| Crystal | Space group | Method | Volume [Å³ per atom] |
|---|---|---|---|
| LiAlF₄ | #30 | HSE06 | 9.7 |